Calculated properties

LaScO3/Sr0.5Ca0.5ZrO3 on LaScO3(001) by a dielectric-dependent hybrid + SOC -> VBO (LaScO₃ − Sr₀.₅Ca₀.₅ZrO₃) 0.572 eV, calculated band gap E_g of LaScO₃ 6.168 eV, calculated band gap E_g of Sr₀.₅Ca₀.₅ZrO₃ 6.005 eV
K0.5Na0.5SbO3/KNbO3 on KNbO3(001) by a dielectric-dependent hybrid + SOC -> VBO (K₀.₅Na₀.₅SbO₃ − KNbO₃) -0.405 eV, calculated band gap E_g of K₀.₅Na₀.₅SbO₃ 1.897 eV, calculated band gap E_g of KNbO₃ 2.889 eV
junction between β-AlIn0.5Ga0.5O3 and β-(Al0.375Ga0.625)2O3, strained to β-(Al0.375Ga0.625)2O3 (010) by a dielectric-dependent hybrid + SOC (remark: this method failed a lab check: barrier for holes) -> VBO (β-AlIn0.5Ga0.5O3 − β-(Al0.375Ga0.625)2O3) -0.111 eV
junction between SrSn₀.₅Ti₀.₅O₃ and Sr₀.₅Pb₀.₅ZrO₃, strained to PrScO₃ (001) by a dielectric-dependent hybrid + SOC -> VBO (SrSn₀.₅Ti₀.₅O₃ − Sr₀.₅Pb₀.₅ZrO₃) -1.153 eV, calculated band gap E_g of SrSn₀.₅Ti₀.₅O₃ 5.014 eV, calculated band gap E_g of Sr₀.₅Pb₀.₅ZrO₃ 4.132 eV
junction between PbGeO₃ and NaTaO₃, strained to PbGeO₃ (001) by a dielectric-dependent hybrid + SOC -> VBO (PbGeO₃ − NaTaO₃) 1.224 eV, calculated band gap E_g of PbGeO₃ 0.824 eV, calculated band gap E_g of NaTaO₃ 4.484 eV
junction between Ge and GaAsP (P fraction 0.375), strained to Ge (110) by HSE06 + SOC -> VBO (Ge − GaAs₀.₆₂₅P₀.₃₇₅) 0.702 eV, calculated band gap E_g of Ge 0.716 eV, calculated band gap E_g of GaAs₀.₆₂₅P₀.₃₇₅ 1.552 eV
BaTiO3/SrSnO3 on PrScO3(001) by a dielectric-dependent hybrid + SOC -> VBO (BaTiO₃ − SrSnO₃) 1.001 eV, calculated band gap E_g of BaTiO₃ 3.127 eV, calculated band gap E_g of SrSnO₃ 4.331 eV
KNb0.5Sb0.5O3/Ba0.5Pb0.5TiO3 on Ba0.5Pb0.5TiO3(001) by a dielectric-dependent hybrid + SOC -> VBO (KNb₀.₅Sb₀.₅O₃ − Ba₀.₅Pb₀.₅TiO₃) -1.287 eV, calculated band gap E_g of KNb₀.₅Sb₀.₅O₃ 4.620 eV, calculated band gap E_g of Ba₀.₅Pb₀.₅TiO₃ 2.553 eV
junction between KTa₀.₂₅Sb₀.₇₅O₃ and LaAl₀.₂₅In₀.₇₅O₃, strained to LaAl₀.₂₅In₀.₇₅O₃ (001) by a dielectric-dependent hybrid + SOC -> VBO (KTa₀.₂₅Sb₀.₇₅O₃ − LaAl₀.₂₅In₀.₇₅O₃) -0.495 eV, calculated band gap E_g of KTa₀.₂₅Sb₀.₇₅O₃ 2.585 eV, calculated band gap E_g of LaAl₀.₂₅In₀.₇₅O₃ 5.284 eV
In0.625Ga0.375As0.6875Sb0.3125/Al0.9375Ga0.0625Sb on InAs(001) by HSE06 + SOC -> VBO (In₀.₆₂₅Ga₀.₃₇₅As₀.₆₈₇₅Sb₀.₃₁₂₅ − Al₀.₉₃₇₅Ga₀.₀₆₂₅Sb) 0.057 eV, calculated band gap E_g of Al₀.₉₃₇₅Ga₀.₀₆₂₅Sb 1.387 eV
junction between AgTaO₃ and SrTiO₃, strained to SrTiO₃ (001) by a dielectric-dependent hybrid + SOC -> VBO (AgTaO₃ − SrTiO₃) 0.315 eV, calculated band gap E_g of AgTaO₃ 3.285 eV, calculated band gap E_g of SrTiO₃ 3.447 eV
junction between β-(Al0.125Ga0.875)2O3 and β-Al0.25In0.25Ga1.5O3, strained to β-(Al0.125Ga0.875)2O3 (001) by a dielectric-dependent hybrid + SOC (remark: this method failed a lab check: barrier for holes) -> VBO (β-(Al0.125Ga0.875)2O3 − β-Al0.25In0.25Ga1.5O3) 0.001 eV
β-Al1.5Ga0.5O3/β-Al1.25Ga0.75O3 on β-Al1.5Ga0.5O3(001) by a dielectric-dependent hybrid + SOC (remark: this method failed a lab check: barrier for holes) -> VBO (β-Al₁.₅Ga₀.₅O₃ − β-Al₁.₂₅Ga₀.₇₅O₃) -0.092 eV
junction between In₀.₈₇₅Al₀.₁₂₅As₀.₃₇₅P₀.₆₂₅ and ZnSeTe (Te fraction 0.6875), strained to ZnSe₀.₃₁₂₅Te₀.₆₈₇₅ (110) by HSE06 + SOC -> VBO (In₀.₈₇₅Al₀.₁₂₅As₀.₃₇₅P₀.₆₂₅ − ZnSe₀.₃₁₂₅Te₀.₆₈₇₅) -0.049 eV, calculated band gap E_g of In₀.₈₇₅Al₀.₁₂₅As₀.₃₇₅P₀.₆₂₅ 1.121 eV, calculated band gap E_g of ZnSe₀.₃₁₂₅Te₀.₆₈₇₅ 1.864 eV
LaScO3/Y0.5Bi0.5InO3 on LaInO3(001) by a dielectric-dependent hybrid + SOC -> VBO (LaScO₃ − Y₀.₅Bi₀.₅InO₃) -0.522 eV, calculated band gap E_g of LaScO₃ 6.049 eV, calculated band gap E_g of Y₀.₅Bi₀.₅InO₃ 4.164 eV
KTa0.25Nb0.75O3/LaGaO3 on KTa0.25Nb0.75O3(001) by a dielectric-dependent hybrid + SOC -> VBO (KTa₀.₂₅Nb₀.₇₅O₃ − LaGaO₃) 0.114 eV, calculated band gap E_g of KTa₀.₂₅Nb₀.₇₅O₃ 3.019 eV, calculated band gap E_g of LaGaO₃ 5.449 eV
Cd0.5625Mg0.4375Se0.5Te0.5/In0.375Ga0.625Sb on In0.375Ga0.625Sb(110) by HSE06 + SOC -> VBO (Cd₀.₅₆₂₅Mg₀.₄₃₇₅Se₀.₅Te₀.₅ − In₀.₃₇₅Ga₀.₆₂₅Sb) -1.375 eV, calculated band gap E_g of Cd₀.₅₆₂₅Mg₀.₄₃₇₅Se₀.₅Te₀.₅ 1.904 eV, calculated band gap E_g of In₀.₃₇₅Ga₀.₆₂₅Sb 0.260 eV
junction between KNbO₃ and BiInO₃, strained to KNbO₃ (001) by a dielectric-dependent hybrid + SOC -> VBO (KNbO₃ − BiInO₃) -0.685 eV, calculated band gap E_g of KNbO₃ 2.889 eV, calculated band gap E_g of BiInO₃ 3.567 eV
junction between Ge and In₀.₃₁₂₅Ga₀.₆₈₇₅As₀.₃₁₂₅P₀.₆₈₇₅, strained to AlAs₀.₉₃₇₅P₀.₀₆₂₅ (110) by HSE06 + SOC -> VBO (Ge − In₀.₃₁₂₅Ga₀.₆₈₇₅As₀.₃₁₂₅P₀.₆₈₇₅) 0.837 eV, calculated band gap E_g of Ge 0.708 eV, calculated band gap E_g of In₀.₃₁₂₅Ga₀.₆₈₇₅As₀.₃₁₂₅P₀.₆₈₇₅ 1.673 eV
junction between β-Al₀.₂₅In₀.₅Ga₁.₂₅O₃ and β-(Al₀.₁₂₅Ga₀.₈₇₅)₂O₃, strained to β-Ga₂O₃ (010) by a dielectric-dependent hybrid + SOC (remark: this method failed a lab check: barrier for holes) -> VBO (β-Al0.25In0.5Ga1.25O3 − β-(Al0.125Ga0.875)2O3) 0.121 eV
ZnO/Cd0.25Zn0.75O on ZnO(0001) by HSE06 + SOC (remark: this method failed a lab check: barrier for holes) -> VBO (ZnO − Cd₀.₂₅Zn₀.₇₅O) -0.061 eV
junction between β-(Al0.375Ga0.625)2O3 and β-AlIn0.25Ga0.75O3, strained to β-(Al0.375Ga0.625)2O3 (010) by a dielectric-dependent hybrid + SOC (remark: this method failed a lab check: barrier for holes) -> VBO (β-(Al0.375Ga0.625)2O3 − β-AlIn0.25Ga0.75O3) 0.091 eV
junction between SiGe (Ge fraction 0.90625) and MgSSe (Se fraction 0.5), strained to Ge (110) by HSE06 + SOC -> VBO (Si₀.₀₉₃₇₅Ge₀.₉₀₆₂₅ − MgS₀.₅Se₀.₅) 2.692 eV, calculated band gap E_g of Si₀.₀₉₃₇₅Ge₀.₉₀₆₂₅ 0.749 eV, calculated band gap E_g of MgS₀.₅Se₀.₅ 3.842 eV
junction between SrZrO₃ and SrHfO₃, strained to SrHfO₃ (001) by a dielectric-dependent hybrid + SOC -> VBO (SrZrO₃ − SrHfO₃) -0.016 eV, calculated band gap E_g of SrZrO₃ 5.917 eV, calculated band gap E_g of SrHfO₃ 6.437 eV